Relaxed structures from a DFT study of O on As's site at the As core of the Lomer edge dislocation in GaAs (F-43m)

They can include metastable forms and reference structures, such as a clean host or a free molecule. Learned potentials proposed many of the starting structures, and made any amorphous part.

The defect in the dipole's cell (As279Ga280O, charge -1), relaxed in r2SCAN:
560
Lattice="19.9079 -20.1493 -2.0116 19.9108 20.1493 1.9971 0 0 16.0337" pbc="T T T"
Ga 19.904 -17.997 -0.008
As 22.017 -16.567 -0.009
As 18.023 -16.492 -0.006
Ga 24.435 -12.287 -0.01
Ga 20.453 -12.242 -0.007
Ga 16.553 -12.137 -0.007
Ga 12.636 -11.979 -0.004
As 26.511 -10.891 -0.011
As 18.538 -10.751 -0.007
As 22.463 -10.805 -0.007
As 10.615 -10.68 -0.003
As 14.639 -10.683 -0.005
Ga 8.631 -6.675 -0.002
Ga 12.599 -6.674 -0.004
Ga 16.498 -6.572 -0.005
Ga 20.377 -6.472 -0.007
Ga 24.396 -6.459 -0.009
Ga 28.486 -6.386 -0.009
Ga 32.565 -6.386 -0.01
As 10.614 -5.365 -0.003
As 6.727 -5.224 -0.002
As 14.507 -5.228 -0.004
As 18.356 -5.044 -0.006
As 22.327 -5.023 -0.008
As 26.373 -4.967 -0.007
As 34.677 -4.967 -0.013
As 30.525 -4.865 -0.012
Ga 9.403 -1.235 -0.003
Ga 11.839 -1.245 -0.003
Ga 5.548 -0.823 -0.001
Ga 15.682 -0.824 -0.004
Ga 1.534 -0.739 0.002
Ga 19.697 -0.74 -0.005
Ga 23.738 -0.69 -0.003
Ga 37.312 -0.689 -0.012
Ga 27.807 -0.582 0.014
Ga 33.242 -0.581 0.013
As 19.547 -19.403 1.997
Ga 18.304 -15.09 1.996
Ga 22.256 -15.144 1.993
As 20.335 -13.663 1.997
As 24.344 -13.741 1.994
As 16.488 -13.511 1.999
Ga 18.537 -9.358 1.998
Ga 22.468 -9.358 1.997
Ga 26.506 -9.401 1.993
Ga 10.615 -9.331 1.996
Ga 14.622 -9.341 2.002
As 8.605 -8.02 2.001
As 12.623 -8.019 1.999
As 16.575 -7.943 2.001
As 20.477 -7.897 1.997
As 24.475 -7.922 1.996
As 28.508 -7.885 1.994
Ga 10.615 -4.032 2.001
Ga 6.845 -3.862 2.003
Ga 14.391 -3.867 2.001
Ga 18.165 -3.628 1.999
Ga 22.14 -3.591 1.996
Ga 26.24 -3.506 1.997
Ga 34.81 -3.506 1.991
Ga 30.526 -3.369 1.994
As 8.794 -2.51 2.001
As 12.443 -2.521 2.002
As 5.118 -2.217 2.004
As 16.114 -2.217 2
As 20.052 -2.149 1.998
As 24.067 -2.112 1.998
As 36.983 -2.112 1.989
As 28.235 -1.997 1.995
As 32.815 -1.997 1.993
Ga 8.175 1.908 2.003
Ga 13.055 1.906 2.001
Ga 4.036 2.099 2.005
Ga 17.196 2.099 1.998
Ga 21.236 2.151 2
Ga 25.199 2.22 1.996
Ga 35.853 2.219 1.992
Ga 28.962 2.87 1.998
Ga 32.087 2.87 1.99
As 10.614 3.102 2.001
As 6.23 3.465 2.003
As 15 3.463 2
As 19.123 3.581 2.001
As 23.117 3.656 1.997
As 26.851 3.978 1.997
As 34.199 3.977 1.992
O 30.524 4.162 1.992
Ga 8.601 7.715 2.001
Ga 12.632 7.714 2.001
Ga 16.706 7.86 2
Ga 20.689 7.908 1.997
Ga 24.587 8.012 1.997
Ga 28.505 8.17 1.995
As 10.617 9.238 2.001
As 14.63 9.257 2.001
As 18.678 9.344 1.998
As 22.602 9.4 1.997
As 26.501 9.466 1.995
Ga 24.646 13.581 1.996
Ga 16.747 13.691 2
Ga 20.765 13.678 1.998
As 18.815 15.127 1.999
As 22.786 15.106 1.997
Ga 30.525 5.38 3.759
As 28.564 6.75 3.931
As 32.486 6.749 3.93
Ga 19.951 -18.003 4.001
As 22.044 -16.566 3.999
As 18.086 -16.496 4.003
Ga 24.434 -12.287 3.998
Ga 20.449 -12.242 4.001
Ga 16.547 -12.141 4.005
Ga 12.583 -12.047 3.967
As 26.51 -10.891 3.997
As 18.533 -10.753 4.002
As 22.46 -10.805 4
As 10.615 -10.686 3.993
As 14.6 -10.73 3.977
Ga 8.633 -6.679 4.006
Ga 12.597 -6.678 4.004
Ga 16.498 -6.572 4.005
Ga 20.377 -6.472 4.001
Ga 24.395 -6.459 3.999
Ga 28.486 -6.386 3.997
Ga 32.565 -6.386 3.996
As 10.614 -5.366 4.005
As 6.728 -5.227 4.007
As 14.505 -5.231 4.005
As 18.356 -5.044 4.004
As 22.327 -5.023 4
As 26.373 -4.967 4.001
As 34.677 -4.967 3.994
As 30.525 -4.865 4
Ga 9.404 -1.237 4.007
Ga 11.839 -1.246 4.007
Ga 5.55 -0.824 4.008
Ga 15.682 -0.825 4.004
Ga 1.536 -0.741 4.008
Ga 19.695 -0.742 4.002
Ga 23.738 -0.69 3.999
Ga 37.314 -0.69 3.991
Ga 27.806 -0.58 3.974
Ga 33.246 -0.58 3.972
As 7.748 0.526 4.008
As 13.483 0.524 4.006
As 3.674 0.694 4.01
As 17.557 0.694 4.003
As 21.592 0.746 4.005
As 25.62 0.844 4.004
As 35.432 0.844 4
As 29.291 1.42 3.961
As 31.759 1.419 3.953
Ga 10.616 4.63 4.005
Ga 6.402 4.909 4.006
Ga 14.83 4.907 4.003
Ga 18.885 5.005 4.002
Ga 22.837 5.059 3.999
Ga 26.656 5.315 4.012
Ga 34.394 5.314 4.007
As 8.582 6.209 4.005
As 12.65 6.208 4.004
As 16.796 6.406 4.004
As 20.805 6.486 4
As 24.651 6.639 4.002
Ga 10.617 10.745 4.005
Ga 14.636 10.748 4.005
Ga 18.674 10.791 4.002
Ga 22.606 10.793 4.002
Ga 26.518 10.807 4.002
As 16.666 12.227 4.003
As 24.567 12.209 4.002
As 12.633 12.263 4.005
As 20.664 12.252 4.002
Ga 22.978 16.522 4.001
Ga 19.002 16.559 4.003
As 21.091 18.001 4.002
As 30.524 4.279 5.922
As 19.556 -19.403 6.005
Ga 18.31 -15.085 6.007
Ga 22.262 -15.142 6.003
As 20.341 -13.661 6.006
As 24.348 -13.74 6.003
As 16.483 -13.519 6.007
Ga 14.606 -9.37 5.989
Ga 18.534 -9.36 6.006
Ga 22.466 -9.359 6.005
Ga 26.506 -9.4 6.001
Ga 10.615 -9.347 6.006
As 8.608 -8.03 6.006
As 12.621 -8.03 6.004
As 16.561 -7.961 5.999
As 20.474 -7.898 6.005
As 24.474 -7.922 6.003
As 28.509 -7.884 6.002
Ga 10.615 -4.036 6.012
Ga 6.846 -3.866 6.012
Ga 14.39 -3.87 6.01
Ga 18.162 -3.632 6.01
Ga 22.139 -3.589 6.003
Ga 26.245 -3.493 5.997
Ga 34.806 -3.493 5.991
Ga 30.526 -3.353 6.002
As 8.794 -2.514 6.011
As 12.442 -2.524 6.011
As 5.12 -2.218 6.012
As 16.112 -2.219 6.008
As 20.048 -2.15 6.007
As 24.065 -2.109 6.004
As 36.986 -2.109 5.995
As 28.238 -1.976 5.986
As 32.812 -1.975 5.984
Ga 8.182 1.908 6.011
Ga 13.047 1.907 6.009
Ga 4.055 2.098 6.013
Ga 17.177 2.098 6.007
Ga 21.19 2.146 6.009
Ga 25.107 2.216 6.01
Ga 35.944 2.216 6.006
Ga 28.789 2.687 6.011
Ga 32.259 2.686 6.004
As 10.615 3.102 6.009
As 6.241 3.466 6.011
As 14.989 3.464 6.008
As 19.096 3.583 6.008
As 23.054 3.653 6.006
As 26.761 3.935 6.007
As 34.287 3.933 6.001
Ga 8.601 7.715 6.009
Ga 12.632 7.715 6.009
Ga 16.707 7.861 6.008
Ga 20.693 7.908 6.005
Ga 24.592 8.008 6.009
Ga 28.557 8.103 5.966
As 10.617 9.238 6.009
As 14.631 9.257 6.009
As 18.681 9.343 6.006
As 22.608 9.398 6.006
As 26.539 9.419 5.977
Ga 24.646 13.581 6.006
Ga 16.747 13.691 6.008
Ga 20.765 13.677 6.006
As 18.815 15.126 6.007
As 22.786 15.106 6.006
Ga 19.954 -18.002 8.008
As 22.047 -16.565 8.007
As 18.089 -16.495 8.01
Ga 24.436 -12.286 8.007
Ga 20.453 -12.24 8.01
Ga 16.551 -12.143 8.01
Ga 12.624 -11.995 8.014
As 26.511 -10.89 8.006
As 18.536 -10.753 8.01
As 22.463 -10.803 8.01
As 10.615 -10.685 8.014
As 14.631 -10.694 8.013
Ga 8.632 -6.691 8.015
Ga 12.598 -6.689 8.013
Ga 16.486 -6.593 8.012
Ga 20.375 -6.473 8.009
Ga 24.396 -6.456 8.005
Ga 28.485 -6.386 8.007
Ga 32.566 -6.386 8.006
As 10.614 -5.376 8.014
As 6.731 -5.233 8.014
As 14.502 -5.237 8.012
As 18.345 -5.057 8.01
As 22.325 -5.023 8.007
As 26.374 -4.962 8.002
As 34.676 -4.962 7.996
As 30.525 -4.866 8.003
Ga 9.404 -1.237 8.013
Ga 11.839 -1.246 8.014
Ga 5.554 -0.824 8.015
Ga 15.678 -0.825 8.012
Ga 1.542 -0.742 8.017
Ga 19.69 -0.743 8.01
Ga 23.731 -0.695 8.011
Ga 37.32 -0.694 8.002
Ga 27.799 -0.619 8.005
Ga 33.251 -0.618 8.004
As 7.75 0.527 8.015
As 13.48 0.525 8.013
As 3.68 0.694 8.017
As 17.551 0.694 8.011
As 21.584 0.745 8.012
As 25.61 0.837 8.01
As 35.442 0.838 8.006
As 29.28 1.346 8.006
As 31.769 1.346 8.002
Ga 10.616 4.63 8.013
Ga 6.405 4.91 8.015
Ga 14.826 4.908 8.012
Ga 18.879 5.007 8.012
Ga 22.83 5.064 8.01
Ga 26.668 5.301 8.011
Ga 34.382 5.3 8.006
Ga 30.525 5.562 7.977
As 8.583 6.21 8.014
As 12.649 6.209 8.013
As 16.792 6.408 8.013
As 20.8 6.488 8.01
As 24.656 6.631 8.011
As 28.517 6.819 8.001
As 32.533 6.819 7.999
Ga 10.617 10.746 8.013
Ga 14.636 10.749 8.013
Ga 18.676 10.79 8.01
Ga 22.608 10.791 8.01
Ga 26.534 10.779 7.989
As 16.668 12.227 8.011
As 24.582 12.191 7.999
As 12.633 12.265 8.013
As 20.667 12.252 8.01
Ga 22.981 16.519 8.012
Ga 19.004 16.561 8.01
As 21.094 18 8.011
As 19.556 -19.404 10.011
Ga 18.31 -15.085 10.014
Ga 22.262 -15.142 10.012
As 20.341 -13.661 10.015
As 24.348 -13.739 10.011
As 16.483 -13.519 10.014
Ga 14.606 -9.37 10.036
Ga 18.535 -9.359 10.015
Ga 22.468 -9.355 10.014
Ga 26.505 -9.4 10.011
Ga 10.615 -9.346 10.022
As 8.608 -8.03 10.024
As 12.621 -8.029 10.022
As 16.561 -7.96 10.025
As 20.474 -7.897 10.014
As 24.476 -7.918 10.013
As 28.507 -7.885 10.011
Ga 10.615 -4.037 10.015
Ga 6.847 -3.867 10.017
Ga 14.39 -3.871 10.015
Ga 18.161 -3.633 10.011
Ga 22.137 -3.592 10.012
Ga 26.238 -3.511 10.013
Ga 34.812 -3.511 10.007
Ga 30.526 -3.373 10.01
As 8.794 -2.514 10.016
As 12.442 -2.525 10.016
As 5.121 -2.219 10.018
As 16.111 -2.22 10.014
As 20.047 -2.152 10.012
As 24.064 -2.114 10.015
As 36.986 -2.114 10.006
As 28.228 -2.005 10.011
As 32.821 -2.005 10.01
Ga 8.184 1.908 10.019
Ga 13.045 1.907 10.017
Ga 4.058 2.099 10.021
Ga 17.174 2.098 10.014
Ga 21.186 2.146 10.016
Ga 25.104 2.215 10.013
Ga 35.948 2.214 10.009
Ga 28.789 2.68 10.014
Ga 32.262 2.68 10.008
As 10.615 3.103 10.018
As 6.242 3.467 10.019
As 14.987 3.464 10.016
As 19.093 3.583 10.017
As 23.051 3.653 10.014
As 26.763 3.93 10.013
As 34.288 3.929 10.008
As 30.525 4.274 10.012
Ga 8.602 7.716 10.018
Ga 12.631 7.716 10.017
Ga 16.705 7.862 10.017
Ga 20.688 7.91 10.015
Ga 24.589 8.007 10.014
Ga 28.516 8.155 10.012
As 10.617 9.239 10.018
As 14.63 9.258 10.018
As 18.677 9.345 10.016
As 22.605 9.398 10.015
As 26.509 9.455 10.013
Ga 24.658 13.56 10.012
Ga 16.747 13.694 10.013
Ga 20.767 13.677 10.014
As 18.817 15.127 10.014
As 22.797 15.093 10.012
Ga 19.949 -18.003 12.015
As 22.043 -16.566 12.016
As 18.085 -16.496 12.018
Ga 24.434 -12.287 12.017
Ga 20.449 -12.241 12.019
Ga 16.548 -12.141 12.016
As 26.51 -10.891 12.015
As 18.533 -10.752 12.018
As 22.461 -10.804 12.018
As 10.615 -10.686 12.035
As 14.601 -10.73 12.048
Ga 8.633 -6.678 12.023
Ga 12.597 -6.677 12.021
Ga 16.499 -6.571 12.019
Ga 20.378 -6.471 12.018
Ga 24.397 -6.455 12.019
Ga 28.485 -6.385 12.015
Ga 32.565 -6.386 12.014
As 10.614 -5.366 12.022
As 6.728 -5.226 12.023
As 14.505 -5.231 12.021
As 18.356 -5.043 12.019
As 22.327 -5.022 12.018
As 26.375 -4.962 12.025
As 34.675 -4.961 12.019
As 30.525 -4.866 12.018
Ga 9.404 -1.238 12.02
Ga 11.839 -1.248 12.02
Ga 5.553 -0.825 12.023
Ga 15.678 -0.826 12.019
Ga 1.542 -0.744 12.024
Ga 19.689 -0.744 12.017
Ga 23.731 -0.695 12.019
Ga 37.319 -0.694 12.01
Ga 27.8 -0.619 12.017
Ga 33.25 -0.619 12.016
As 7.749 0.525 12.022
As 13.48 0.524 12.02
As 3.679 0.694 12.024
As 17.552 0.694 12.017
As 21.583 0.744 12.018
As 25.611 0.837 12.015
As 35.441 0.838 12.011
As 29.28 1.346 12.021
As 31.77 1.346 12.015
Ga 10.616 4.63 12.022
Ga 6.405 4.91 12.024
Ga 14.827 4.908 12.021
Ga 18.879 5.007 12.021
Ga 22.831 5.063 12.017
Ga 26.668 5.301 12.015
Ga 34.383 5.301 12.01
Ga 30.526 5.561 12.047
As 8.583 6.21 12.023
As 12.649 6.21 12.022
As 16.792 6.408 12.022
As 20.8 6.488 12.018
As 24.656 6.631 12.017
As 28.518 6.819 12.023
As 32.533 6.819 12.022
Ga 10.617 10.746 12.022
Ga 14.636 10.749 12.023
Ga 18.674 10.794 12.02
Ga 22.607 10.792 12.019
Ga 26.534 10.779 12.036
As 16.665 12.232 12.021
As 24.581 12.192 12.026
As 12.634 12.264 12.022
As 20.667 12.253 12.019
Ga 22.983 16.517 12.014
Ga 19.005 16.558 12.019
As 21.096 17.998 12.016
Ga 12.583 -12.047 12.061
As 19.545 -19.401 14.021
Ga 18.304 -15.09 14.025
Ga 22.256 -15.144 14.022
As 20.335 -13.663 14.024
As 24.343 -13.742 14.02
As 16.489 -13.511 14.021
Ga 18.537 -9.358 14.022
Ga 22.468 -9.358 14.022
Ga 26.507 -9.4 14.019
Ga 10.615 -9.331 14.032
Ga 14.622 -9.341 14.022
As 8.605 -8.02 14.029
As 12.624 -8.019 14.026
As 16.575 -7.942 14.023
As 20.477 -7.897 14.022
As 24.475 -7.922 14.021
As 28.509 -7.884 14.019
Ga 10.615 -4.031 14.026
Ga 6.845 -3.862 14.027
Ga 14.391 -3.867 14.025
Ga 18.164 -3.627 14.024
Ga 22.14 -3.589 14.023
Ga 26.245 -3.493 14.03
Ga 34.804 -3.493 14.024
Ga 30.526 -3.353 14.019
As 8.794 -2.51 14.026
As 12.443 -2.521 14.026
As 5.118 -2.216 14.028
As 16.114 -2.217 14.024
As 20.051 -2.147 14.024
As 24.066 -2.109 14.027
As 36.984 -2.108 14.018
As 28.238 -1.977 14.036
As 32.81 -1.976 14.035
Ga 8.181 1.907 14.027
Ga 13.047 1.906 14.025
Ga 4.054 2.098 14.029
Ga 17.177 2.097 14.022
Ga 21.19 2.145 14.022
Ga 25.108 2.215 14.015
Ga 35.944 2.215 14.011
Ga 28.79 2.687 14.017
Ga 32.26 2.686 14.011
As 10.615 3.103 14.026
As 6.239 3.466 14.027
As 14.99 3.464 14.025
As 19.096 3.582 14.025
As 23.055 3.653 14.021
As 26.762 3.934 14.02
As 34.288 3.933 14.015
Ga 8.601 7.715 14.027
Ga 12.632 7.715 14.027
Ga 16.707 7.861 14.027
Ga 20.692 7.909 14.023
Ga 24.592 8.009 14.019
As 10.617 9.238 14.027
As 14.631 9.257 14.027
As 18.68 9.344 14.023
As 22.608 9.399 14.022
As 26.539 9.419 14.048
Ga 24.645 13.581 14.019
Ga 16.745 13.694 14.028
Ga 20.764 13.679 14.024
As 18.815 15.128 14.025
As 22.786 15.107 14.021
As 30.525 4.28 14.103
Ga 28.557 8.103 14.059
As 7.746 0.527 16.031
As 13.484 0.524 16.029
As 3.673 0.695 16.034
As 17.558 0.695 16.027
As 21.594 0.747 16.028
As 25.622 0.843 16.022
As 35.429 0.844 16.018
Ga 10.616 4.629 16.031
Ga 6.402 4.908 16.033
Ga 14.83 4.906 16.03
Ga 18.885 5.005 16.031
Ga 22.837 5.059 16.028
Ga 26.657 5.316 16.015
Ga 34.394 5.315 16.01
As 8.581 6.208 16.031
As 12.65 6.208 16.03
As 16.796 6.405 16.031
As 20.805 6.486 16.027
As 24.651 6.639 16.025
Ga 10.617 10.745 16.031
Ga 14.636 10.749 16.031
Ga 18.674 10.791 16.028
Ga 22.605 10.794 16.026
Ga 26.518 10.808 16.022
As 16.666 12.227 16.029
As 24.567 12.21 16.023
As 12.633 12.265 16.031
As 20.664 12.253 16.027
Ga 22.978 16.523 16.026
Ga 19.002 16.561 16.03
As 21.091 18.003 16.028
As 29.29 1.419 16.067
As 31.758 1.419 16.061
As 28.567 6.749 16.093
As 32.485 6.748 16.092
Ga 30.526 5.377 16.268
